Relaxed structures from a DFT study of CH3C(O)O adsorbed on Pt(111)

They can include metastable forms and reference structures, such as a clean host or a free molecule. Learned potentials proposed many of the starting structures, and made any amorphous part.

A slab (C2H3O2Pt76), relaxed in rev-vdW-DF2 with the first 38 atoms held:
83
Lattice="12.1874 0 0 -6.0937 10.5546 0 0 0 25" pbc="T T F"
Pt 0 0 6
Pt 4.811 0.555 6
Pt 9.622 1.111 6
Pt 2.245 1.667 6
Pt 7.056 2.222 6
Pt -0.321 2.777 6
Pt 4.49 3.333 6
Pt 9.301 3.889 6
Pt 1.924 4.444 6
Pt 6.735 5 6
Pt -0.641 5.555 6
Pt 4.169 6.111 6
Pt -3.207 6.666 6
Pt 1.604 7.222 6
Pt 6.414 7.777 6
Pt -0.962 8.333 6
Pt 3.849 8.888 6
Pt -3.528 9.444 6
Pt 1.283 9.999 6
Pt 3.207 0.37 8.283
Pt 8.018 0.926 8.283
Pt 0.641 1.481 8.283
Pt 5.452 2.037 8.283
Pt 10.263 2.592 8.283
Pt 2.886 3.148 8.283
Pt 7.697 3.703 8.283
Pt 0.321 4.259 8.283
Pt 5.132 4.814 8.283
Pt -2.245 5.37 8.283
Pt 2.566 5.925 8.283
Pt 7.377 6.481 8.283
Pt 0 7.036 8.283
Pt 4.811 7.592 8.283
Pt -2.566 8.147 8.283
Pt 2.245 8.703 8.283
Pt -5.132 9.258 8.283
Pt -0.321 9.814 8.283
Pt 4.49 10.369 8.283
Pt 1.602 0.188 10.535
Pt 3.854 1.85 10.541
Pt 1.29 2.956 10.534
Pt -1.272 4.076 10.532
Pt 3.541 4.623 10.535
Pt 8.337 5.193 10.531
Pt 0.969 5.735 10.539
Pt 5.771 6.292 10.535
Pt -1.603 6.85 10.541
Pt 3.209 7.402 10.537
Pt -4.171 7.965 10.54
Pt 0.643 8.509 10.525
Pt 5.453 9.073 10.54
Pt -1.921 9.626 10.535
Pt 6.422 0.747 10.558
Pt 11.2 1.296 10.586
Pt 8.665 2.409 10.559
Pt 6.119 3.493 10.587
Pt 2.894 10.191 10.558
Pt 4.799 0.551 12.825
Pt 2.255 1.675 12.839
Pt -0.284 2.808 12.828
Pt 4.475 3.352 12.837
Pt 9.329 3.948 12.796
Pt 1.938 4.456 12.834
Pt 6.742 5.044 12.832
Pt -0.623 5.573 12.837
Pt 4.178 6.114 12.837
Pt -3.196 6.69 12.838
Pt 1.612 7.22 12.836
Pt 6.423 7.79 12.838
Pt -0.961 8.34 12.834
Pt 3.863 8.869 12.825
Pt -3.522 9.453 12.834
Pt 1.274 9.957 12.797
Pt -6.06 10.551 12.834
Pt 9.655 1.12 12.894
Pt 7.048 2.249 12.896
O 9.386 1.187 14.974
O 7.286 2.094 14.975
C 8.329 1.623 15.535
C 8.297 1.544 17.039
H 7.93 0.545 17.32
H 9.307 1.667 17.445
H 7.613 2.296 17.446

A slab (C2H3O2Pt76), relaxed in rev-vdW-DF2 with the first 38 atoms held:
83
Lattice="12.1874 0 0 -6.0937 10.5546 0 0 0 25" pbc="T T F"
Pt 0 0 6
Pt 4.811 0.555 6
Pt 9.622 1.111 6
Pt 2.245 1.667 6
Pt 7.056 2.222 6
Pt -0.321 2.777 6
Pt 4.49 3.333 6
Pt 9.301 3.889 6
Pt 1.924 4.444 6
Pt 6.735 5 6
Pt -0.641 5.555 6
Pt 4.169 6.111 6
Pt -3.207 6.666 6
Pt 1.604 7.222 6
Pt 6.414 7.777 6
Pt -0.962 8.333 6
Pt 3.849 8.888 6
Pt -3.528 9.444 6
Pt 1.283 9.999 6
Pt 3.207 0.37 8.283
Pt 8.018 0.926 8.283
Pt 0.641 1.481 8.283
Pt 5.452 2.037 8.283
Pt 10.263 2.592 8.283
Pt 2.886 3.148 8.283
Pt 7.697 3.703 8.283
Pt 0.321 4.259 8.283
Pt 5.132 4.814 8.283
Pt -2.245 5.37 8.283
Pt 2.566 5.925 8.283
Pt 7.377 6.481 8.283
Pt 0 7.036 8.283
Pt 4.811 7.592 8.283
Pt -2.566 8.147 8.283
Pt 2.245 8.703 8.283
Pt -5.132 9.258 8.283
Pt -0.321 9.814 8.283
Pt 4.49 10.369 8.283
Pt 6.413 0.743 10.535
Pt 8.665 2.405 10.541
Pt 6.1 3.512 10.534
Pt 3.539 4.631 10.532
Pt 8.351 5.178 10.535
Pt 0.96 5.748 10.531
Pt 5.78 6.29 10.539
Pt -1.605 6.847 10.535
Pt 3.208 7.405 10.541
Pt -4.168 7.958 10.537
Pt 0.639 8.52 10.54
Pt 5.454 9.065 10.525
Pt -1.924 9.628 10.54
Pt 2.889 10.181 10.535
Pt 1.611 0.192 10.558
Pt 11.233 1.302 10.558
Pt 3.823 1.851 10.585
Pt 1.288 2.964 10.559
Pt -1.258 4.049 10.587
Pt 4.844 0.552 12.834
Pt 9.61 1.106 12.825
Pt 7.065 2.23 12.839
Pt 4.526 3.363 12.828
Pt 9.285 3.907 12.837
Pt 1.952 4.503 12.795
Pt 6.748 5.011 12.834
Pt -0.635 5.599 12.832
Pt 4.188 6.128 12.837
Pt -3.199 6.669 12.837
Pt 1.615 7.245 12.838
Pt 6.423 7.775 12.836
Pt -0.953 8.345 12.838
Pt 3.85 8.895 12.834
Pt -3.514 9.424 12.825
Pt 1.289 10.008 12.834
Pt 6.084 10.512 12.797
Pt 2.277 1.675 12.894
Pt -0.33 2.804 12.896
O 2.011 1.747 14.974
O -0.089 2.655 14.975
C 0.963 2.204 15.536
C 0.977 2.24 17.042
H 1.658 1.477 17.433
H -0.037 2.102 17.432
H 1.339 3.231 17.357
